r2SCAN+rVV10 run on (100)-oriented NiO with a clean surface, etch step CCl4(g) → CCl3 (on 2 Ni) + Cl (on 1 Ni), where the CCl3 is held only through its Cl, with no bond from its C to the surface (CCl4 breaking its C-Cl bond), periodic surface cell, 1.38 nm² in area (remark: no Hubbard U) finished: ZPE correction to E_a (from the adsorbed state) = -0.04 eV, zero-point correction to the apparent activation barrier, measured from the separated reactants = -0.02 eV, zero-point energy change upon adsorption prior to reaction = 0.02 eV, zero-point energy correction to the reaction energy, from separated reactants to product = 0.00 eV
r2SCAN+rVV10 run on (101) surface of α-cristobalite SiO₂ with 4.9 Q³ silanols per nm², reaction O-H* + SnMe4 → O-SnMe3* + CH4 (first ligand exchange), simulation box cross-sectional area: 1.63 nm2 finished: ZPVE correction to ΔE‡ referenced to the adsorbed reactants = -0.09 eV, zero-point energy of the transition state relative to that of the isolated reactants = -0.09 eV, ZPE(adsorbed pre-reaction complex) − ZPE(separated reactants) = 0.00 eV, vibrational zero-point energy of the separated products relative to the separated reactants = -0.04 eV
r2SCAN+rVV10 run on (0001)-oriented β-Si₃N₄ with a mixed surface termination of F (6.0 per nm²) and NH (6.0 per nm²), ligand transfer F* + SOCl2 → Cl* + SOFCl, which hands Cl to a top Si atom (originally bonded to 3 N and 1 F), periodic surface cell, 1.50 nm² in area finished: ZPE correction to E_a (from the adsorbed state) = -0.03 eV, zero-point correction to the apparent activation barrier, measured from the separated reactants = -0.01 eV, zero-point energy change upon adsorption prior to reaction = 0.02 eV, difference in zero-point vibrational energy between the separated products and the separated reactants = -0.01 eV
r2SCAN+rVV10 run on bare Ge(100), with buckled dimers (p(2×2)), reaction SiH3* → SiH2* + H* (further dissociation; following SiH3(NiPr2) → SiH3* + NiPr2*; the grafted Si is bonded to one Ge of the surface), slab model with a 1.28 nm² lateral cell (remark: a structure isn't fully relaxed) finished: zero-point correction to the activation barrier = -0.12 eV
r2SCAN+rVV10 run on GaAs(110) surface without adsorbates, reaction NH3 → NH2* + H* (dissociative adsorption), slab model with a 1.35 nm² lateral cell finished: zero-point vibrational contribution to the activation energy out of the adsorbed precursor state = -0.23 eV, ΔZPE of the transition state relative to the separated reactants = -0.11 eV, ZPE shift of the initial-state adsorption energy (before reaction) = 0.12 eV, zero-point energy correction to the reaction energy from the separated reactants to the product = -0.06 eV
r2SCAN+rVV10 run on (110) face of In₀.₅Ga₀.₅As with no preadsorbed species, etch step NF3(g) → F (on 1 In) + NF2 (on 1 As) (NF3 breaking its N-F bond), simulation box with 1.46 nm² in-plane area (remark: the alloy is an ordered stand-in) finished: barrier ZPE correction (referenced to the adsorbed initial state) = -0.03 eV, ZPE(TS) − ZPE(separated reactants) = -0.02 eV, zero-point energy term in the adsorption energy of the pre-reaction complex = 0.01 eV, ZPE correction to the reaction energy (separated reactants → product) = -0.02 eV
r2SCAN+rVV10 run on fluorinated α-Al2O3(0001), with 10.2 F per nm², ligand transfer F* + Si(CH3)3(NMe2) → NMe2* + SiF(CH3)3, which hands NMe2 to a top Al atom (originally bonded to 2 O and 2 F), 1.37 nm² cell (remark: the starting site has a lower form) finished: ZPE correction to E_a (from the adsorbed state) = -0.02 eV, zero-point correction to the apparent activation barrier, measured from the separated reactants = -0.02 eV, zero-point energy change upon adsorption prior to reaction = 0.01 eV, difference in zero-point vibrational energy between the separated products and the separated reactants = 0.00 eV
r2SCAN+rVV10 run on (100) HfF₄ surface, ligand transfer F* + CH3COOH → CH3COO* + HF, which hands CH3COO to a top Hf atom (originally bonded to 6 F), periodic surface cell, 1.52 nm² in area finished: ZPE correction to E_a (from the adsorbed state) = -0.12 eV, zero-point correction to the apparent activation barrier, measured from the separated reactants = -0.04 eV, zero-point energy change upon adsorption prior to reaction = 0.08 eV
r2SCAN+rVV10 run on AlOF in amorphous form, ligand transfer F* + SiCl(CH3)3 → Cl* + SiF(CH3)3, which hands Cl to a top Al atom (originally bonded to 4 F and 2 O), periodic surface cell, 1.39 nm² in area (remark: one site of one small amorphous model; the starting site has a lower form) finished: ZPE correction to E_a (from the adsorbed state) = -0.03 eV, zero-point correction to the apparent activation barrier, measured from the separated reactants = -0.03 eV, zero-point energy change upon adsorption prior to reaction = 0 eV, difference in zero-point vibrational energy between the separated products and the separated reactants = 0.00 eV
r2SCAN+rVV10 run on clean Cu(100), reaction AlMe3 → AlMe2* + Me* (dissociative adsorption), slab model with a 1.01 nm² lateral cell (remark: the saddle may be that of another motion) finished: zero-point vibrational contribution to the activation energy out of the adsorbed precursor state = -0.03 eV, ΔZPE of the transition state relative to the separated reactants = -0.01 eV
r2SCAN+rVV10 run on bare Ta(110), reaction BH3 → BH2* + H* (dissociative adsorption), 1.23 nm² cell finished: zero-point vibrational contribution to the activation energy out of the adsorbed precursor state = -0.06 eV, ΔZPE of the transition state relative to the separated reactants = -0.02 eV, ZPE shift of the initial-state adsorption energy (before reaction) = 0.03 eV, zero-point energy correction to the reaction energy from the separated reactants to the product = 0.01 eV
r2SCAN+rVV10 run on bare (112̄0) face of 4H-SiC, etch step CF3I(g) → CF2 (near the surface, with no covalent bond to it) + F (on 1 Si) + I (on 1 C and 1 Si) (CF3I breaking its C-I bond), periodic surface cell, 1.07 nm² in area finished: ZPE correction to E_a (from the adsorbed state) = -0.04 eV, zero-point correction to the apparent activation barrier, measured from the separated reactants = -0.03 eV, zero-point energy change upon adsorption prior to reaction = 0.01 eV, zero-point energy correction to the reaction energy, from separated reactants to product = -0.07 eV
r2SCAN+rVV10 run on hydroxylated anatase-phase TiO₂ (001), terminal OH site density 4.7 per nm², reaction (O)2Ti(OiPr)2* + H2O → (O)2Ti(OH)(OiPr)* + iPrOH (co-reactant's ligand exchange; following O-H* + Ti(OiPr)4 → O-Ti(OiPr)3* + iPrOH and then O-H* + O-Ti(OiPr)3* → (O)2Ti(OiPr)2* + iPrOH; the grafted Ti is bonded to two O of the surface), slab model with a 1.28 nm² lateral cell finished: zero-point vibrational contribution to the activation energy out of the adsorbed precursor state = -0.06 eV, ΔZPE of the transition state relative to the separated reactants = 0.06 eV, ZPE shift of the initial-state adsorption energy (before reaction) = 0.12 eV, zero-point vibrational contribution to the energy of reaction, from isolated reactants to isolated products = 0.07 eV
r2SCAN+rVV10 run on (OH + H)/Si(100)-(2×1) at one pair per dimer with all OH along the same edge of the row, reaction O-H* + O-Ta(NMe2)4* → (O)2Ta(NMe2)3* + HNMe2 (later ligand exchange; following O-H* + Ta(NMe2)5 → O-Ta(NMe2)4* + HNMe2; the grafted Ta is bonded to one O of the surface), simulation box cross-sectional area: 1.18 nm2 finished: zero-point correction to the activation barrier = 0.04 eV
r2SCAN+rVV10 run on LaF3(0001), ligand transfer F* + TiCl4 → Cl* + TiFCl3, which hands Cl to a top La atom (originally bonded to 9 F; already with 1 Cl in place of as many F), 1.33 nm² cell (remark: other bonds change too) finished: ZPE correction to E_a (from the adsorbed state) = 0.00 eV, zero-point correction to the apparent activation barrier, measured from the separated reactants = 0.03 eV, zero-point energy change upon adsorption prior to reaction = 0.03 eV, difference in zero-point vibrational energy between the separated products and the separated reactants = 0.01 eV
r2SCAN+rVV10 run on H-terminated InN(0001̄), reaction AlCH3(g) + H* → AlH(CH3)* (insertion in a surface bond) at a surface N atom, three out of four top-layer atoms carry H, 1.30 nm² simulation cell finished: zero-point vibrational contribution to the activation energy out of the adsorbed precursor state = -0.17 eV, ΔZPE of the transition state relative to the separated reactants = -0.09 eV, ZPE shift of the initial-state adsorption energy (before reaction) = 0.08 eV, zero-point energy correction to the reaction energy from the separated reactants to the product = -0.01 eV
r2SCAN+rVV10 run on hydrogen-passivated silicon (001) 2×1 surface having SB steps with rebonded edge atoms, reaction H* + H* → H2(g) (recombinative desorption) at the two atoms of the upper terrace's last dimer (Si-H and Ge-H), slab model with a 4.73 nm² lateral cell finished: zero-point correction to the activation barrier = -0.10 eV, zero-point vibrational contribution to the energy of reaction to the separated products = -0.15 eV